DFT results

HISS run on TaHfSe4 in P2/m finished: density of states within about 0.4 eV of the Fermi level = 0.289 states/eV per atom
optB88-vdW run on δ-Pd2Al3, at 1.5 GPa finished: density of states within about 0.2 eV of the Fermi level = 0.238 states/eV per atom
HSEsol run on Cd3HgS2Te2 in P3m1 finished: volume = 29 Å³/atom
PET-OMAD-S (machine-learned potential) run on Sn8PbSi in I-4 finished: bulk modulus = 41 GPa
r2SCAN run on Sr2BiCl in #166 finished: energy of formation = -1.7 eV/atom
PET-OMAD-S (machine-learned potential) run on ordered Hg0.5Mg0.5Se in #156 finished: energy of formation = -0.7 eV/atom
SOGGA11 run on Rb3K3Te2SSe3 in #146 finished: energy of formation = -0.8 eV/atom
mBEEF run on Si5C in #119, at 2.5 GPa finished: density of states within about 0.2 eV of the Fermi level = 0.031 states/eV per atom
PBEsol run on AlB2PAs2 in #44 (remark: without LO-TO splitting) finished: top optical phonon = 711 cm-1
AM05 run on Sc2RuNi in P4/mmm, at 5 GPa finished: volume = 15 Å³/atom
rVV10 run on CuS2Cl in #20 (remark: doubtful) finished: hole mass (harmonic mean over directions) = 1.250 m_e
r2SCAN run on ordered CaS0.5Te0.5 in #160 finished: density = 3.565 g/cm³, mean distance to the nearest neighbour = 2.972 Å, lattice constant a = 4.199 Å, lattice constant c = 21.95 Å, mean distance from the Ca site to its 6 nearest neighbours = 3.041 Å
PET-OMAD-S (machine-learned potential) run on HfTa3CN3 in #221 finished: shear modulus (Hill average) = 151.7 GPa, Young's modulus (Hill average) = 390.3 GPa, elastic constant C11 = 667.1 GPa, elastic constant C12 = 123.7 GPa, elastic constant C44 = 100.5 GPa, Poisson's ratio (Hill average) = 0.287
r2SCAN+D3(BJ) run on Hf3S5Se in #146 finished: volume = 23 Å³/atom
r2SCAN run on NaLaSn2O6 in #146, on the lattice of NaLaTi2O6 (remark: without LO-TO splitting) finished: top optical phonon = 881 cm-1
PBEsol run on SnGe7Si4 in #1 (remark: doubtful: the gap is so narrow that the bands may be inverted) finished: hole mass (harmonic mean over directions) = 0.088 m_e